Si₂ON₂ (space group Cmc2₁, orthorhombic), F substituting for N (F_{N}) by DD-RSH-CAM → closest fluorine–silicon distance, charge state +2 1.74 Å, off-centre displacement of the F atom at charge +2 0.30 Å, closest fluorine–silicon distance, charge state 0 1.57 Å, off-centre displacement of the F atom at charge 0 1.47 Å, closest fluorine–silicon distance, charge state -1 1.73 Å, off-centre displacement of the F atom at charge -1 1.70 Å
first transition state in the aqueous oxidation of the Si-Si bond of SiH2(OH)-Si(SiH3)(GeH3)2 (a cluster model of SiGe) by peracetic acid, 3 further explicit waters, etchant at 1 mol/L, multistep oxidation; at this point: Si-O forms and H transfer by B3LYP-D4/C-PCM → length of the Si–Si bond to the leaving group 2.369 Å, absolute value of the imaginary frequency 167 1/cm, incipient Si–O bond length 1.930 Å, ∠(incoming group···central atom–leaving group) 93 deg
a-SiO₂ surface, OH coverage 4.1 nm⁻², reaction O-H* + O-WCl4* → (O)2WCl3* + HCl (later ligand exchange; following O-H* + WCl5 → O-WCl4* + HCl; the grafted W is bonded to one O and one OH of the surface), lateral cell area of 1.45 nm² by r²SCAN+rVV10 (remark: one patch of a glass that a learned potential made) → ZPE correction to Ea -0.14 eV, ZPE(separated products) − ZPE(initial state) -0.17 eV
TaN (space group P-6m2, hexagonal), interstitial F diffusion, fastest diffusion direction [001], 1 bar F₂, dilute limit assumed, compound formation neglected by r²SCAN + harmonic transition-state theory (remark: not checked against measurements; a lower path may have been missed) → log10 permeability in atoms/(m·s) at 100 °C -46.2, log10 permeability in atoms/(m·s) at 400 °C -17.7, log10 permeability in atoms/(m·s) at 800 °C -4.4
gas-phase reaction GaH3(NMe3) → GaH3 + NMe3 by a collision-limit estimate on ωB97M-V//PBE0-D3(BJ) (remark: not checked against measurements) → log10 of the upper limit to the high-pressure-limit rate constant (s⁻¹) at 200 °C 6.1, log10 of the upper limit to the high-pressure-limit rate constant (s⁻¹) at 300 °C 8.0, log10 of the upper limit to the high-pressure-limit rate constant (s⁻¹) at 400 °C 9.3
dissociative electron attachment to gas-phase W(OH)₂ forming OH⁻ and W(OH) by PBE0-D3(BJ)//ωB97X-D3(BJ) (remark: not checked against measurements; a ground state's spin is unsure) → thermodynamic threshold energy at 0 K 3.72 eV
2H-WSe₂, In substituting for W (In_{W}) by DFT-HSE06 → closest indium–selenium distance, charge state 0 2.65 Å, off-centre displacement of the In atom at charge 0 0.10 Å, closest indium–selenium distance, charge state -1 2.65 Å, off-centre displacement of the In atom at charge -1 0.07 Å, closest indium–selenium distance, charge state -2 2.62 Å, off-centre displacement of the In atom at charge -2 0.10 Å
bare W(110), reaction MoCl5 → MoCl4* + Cl* at a full inhibitor layer of 1,2,4-triazole (bound by triazole → C2H3N3*; 2.7 per nm²), 1.48 nm² cell by rev-vdW-DF2//r²SCAN+rVV10 (remark: not checked against measurements; the inhibitors move aside, over an unknown barrier) → reaction energy to the adsorbed products, relative to the separated reactants -3.26 eV
zinc-blende GeSi, Ru substituting for Si (Ru_{Si}), ordered structure, neutral charge state, defect concentration 1×10²⁰ cm⁻³ by r²SCAN + T-matrix and Boltzmann transport (remark: this method missed its lab check; the real, disordered material conducts heat much less well) → lattice thermal conductivity at 300 K with defect scattering from the mass difference only 66.8 W/(m K), lattice thermal conductivity κL at 300 K including only the force-constant perturbation of the defect 92.9 W/(m K)
isolated HfO₂(100) slab of 12 cation layers cleaved from the bulk polar orthorhombic Pmn21 phase, orientation given in the axes of a 3.4 × 5.1 × 3.8 Å cell, both faces clean by r²SCAN+rVV10 (remark: not checked against measurements) → in-plane surface stress τ in the direction of the 5.13 Å cell vector (positive in tension) -0.26 N/m, τ⊥ (surface stress normal to the 5.13 Å cell edge, tension positive) 3.60 N/m, absolute shear surface stress along the 5.13 Å lattice vector 0.03 N/m
AlH(N(CH₃)₃) on the Al-termination of Al₃Ta(110) by rev-vdW-DF2 → net adsorbate charge (Bader partitioning of the electron density) -0.09 e, adsorption-induced work function shift Δφ for a surface area of 1.4 nm² per adsorbate -1.05 eV, upper end of the adsorbate's harmonic vibrational spectrum 3043 1/cm
theta-Al₂O₃, N substituting for O (N_{O}), charge +2, spin 1/2, on the O site with 3 Al at a mean 1.83 Å, about C1 symmetry, nucleus: Al with 5 O at 1.85 to 2.01 Å and 1 N at 2.08 Å, 2.08 Å from the atom with the most spin by PBEsol on HSE06 geometries → ²⁷Al quadrupolar coupling constant -2.52 MHz, Voronoi spin population of the atom 0.001 electrons